Calculated properties

Hf2CN [R-3m, no. 166], oxygen atom occupying a carbon lattice site (O_C), on 1 of 7 sublattice sites
functional: PBEsol
density of electronic states g(E) within roughly 0.4 eV on either side of the Fermi level: 0.221 states/eV per atom

AuAg3 [P-6m2, no. 187], neutral vacancy on the gold sublattice (V_Au), 36 atoms/cell
functional: PBEsol
density of electronic states g(E) within roughly 0.4 eV on either side of the Fermi level: 0.310 states/eV per atom

HfZrN2 [P-6m2, no. 187], neutral hydrogen in an interstitial position (H_i), 36 atoms/cell
functional: PBEsol
density of electronic states g(E) within roughly 0.4 eV on either side of the Fermi level: 0.234 states/eV per atom

RhIrO4 [Cmmm, no. 65], neutral iridium on the rhodium site (Ir_Rh), 24 atoms/cell
functional: revPBE
density of electronic states g(E) within roughly 0.4 eV on either side of the Fermi level: 0.510 states/eV per atom

Sn2Si3C2Ge3 [P1, no. 1], gallium atom occupying a tin lattice site (Ga_Sn) (site 1 of 2), on 1 of 6 sublattice sites
functional: r²SCAN
density of electronic states g(E) within roughly 0.4 eV on either side of the Fermi level: 0.086 states/eV per atom

Ge7C [P-3m1, no. 164], boron atom occupying a carbon lattice site (B_C), 16.7% B-doped
functional: PBEsol
density of electronic states g(E) within roughly 0.4 eV on either side of the Fermi level: 0.116 states/eV per atom

CuInSSe [P3m1]
functional: PW91
density of electronic states g(E) within roughly 0.4 eV on either side of the Fermi level: 0.187 states/eV per atom

SnGe2 [P3m1, no. 156], neutral hydrogen in an interstitial position (H_i), 24 atoms/cell
functional: PBE
remark: doubtful
density of electronic states g(E) within roughly 0.4 eV on either side of the Fermi level: 0.143 states/eV per atom

La5Sb3 [P6_3/mcm, no. 193], neutral lanthanum self-interstitial (La_i), 32 atoms/cell
functional: PBEsol
density of electronic states g(E) within roughly 0.4 eV on either side of the Fermi level: 1.000 states/eV per atom

YSc [P-6m2], neutral Y-on-Sc antisite, under -2.4% of biaxial strain in the (0001) plane, 36-atom cell
functional: PBEsol
density of electronic states g(E) within roughly 0.4 eV on either side of the Fermi level: 1.681 states/eV per atom

NbMoCSi [P3m1, no. 156]
functional: AM05
remark: doubtful: the average over energy may be far from the value at the Fermi level itself, and can even change the other way
density of electronic states g(E) within roughly 0.4 eV on either side of the Fermi level: 0.611 states/eV per atom

ZrSeTe [P-6m2]
functional: r²SCAN
density of electronic states g(E) within roughly 0.4 eV on either side of the Fermi level: 0.373 states/eV per atom